Simulation summary

compound & theory & remark & result & experiment \\
\hline
Pm-3m CoGa(111) on P-6m2 InSe(0001) & r²SCAN+rVV10 & - & d$_{min}$ (film–substrate) 2.25 Å; interface dipole -0.06 eV & - \\
a-HfO$_{2}$ with a largely disordered IrTl overlayer, interfacial oxygen 4.5 nm⁻² & r²SCAN & a learned potential made the glass; this method failed its lab check & effective gate work function φ$_{m}$,eff 5.044 eV & - \\
GeI2 on PdS2 & r²SCAN+rVV10 with HSE06 band edges & - & conduction-band edge of GeI$_{2}$ above that of PdS$_{2}$ 0.371 eV & - \\
TaNi$_{3}$(010) (Pmmn)/CdS(110) (F$\bar{4}$3m) & r²SCAN+rVV10 with HSE06 band edges & this method failed a lab check: a barrier's change between two metals on one substrate & barrier height Φ$_{Bn}$ 0.00 eV; barrier height Φ$_{Bp}$ 2.11 eV & - \\
Pm-3m SrTl(100) on I-42m Cu2CdGeTe4(001) & r²SCAN+rVV10 & this method failed a lab check: work of separation & work of separation (WoS) 1.74 J/m^2 & - \\
CuInS$_{2}$(103) (I$\bar{4}$2d) covered by CuInSe$_{2}$(103) (I$\bar{4}$2d), fit 3 & r²SCAN+rVV10 & not checked against measurements & valence-band edge of CuInSe$_{2}$ above that of CuInS$_{2}$ 0.13 eV; conduction-band edge of CuInSe$_{2}$ above that of CuInS$_{2}$ -0.21 eV & the interface of CuInS2 with CuInSe2 (chalcopyrite): valence band offset = 0.87 eV (in size, XPS) \\
Cu$_{2}$HgGeS$_{4}$(001) (I$\bar{4}$2m)/LaAlO$_{3}$(01$\bar{1}$2) (R$\bar{3}$c) interface & r²SCAN+rVV10 & - & d$_{min}$ (film–substrate) 1.88 Å & - \\
PbTe(110) (Fm$\bar{3}$m)/Si$_{3}$N$_{4}$(10$\bar{1}$0) (P31c) interface & r²SCAN+rVV10 & - & work of separation (WoS) 1.38 J/m^2; d$_{min}$ (film–substrate) 2.23 Å; interface dipole -0.11 eV & - \\